First-principles data

Q: What does DFT-r2SCAN give for Eu₃Gd(PO₄)₄ (Cm)?
A: The average Bader volume of Eu is 14.4 Å³, the average Bader volume of Gd is 13.8 Å³, the average Bader volume of P is 2.8 Å³ and the average Bader volume of O is 14.6 Å³.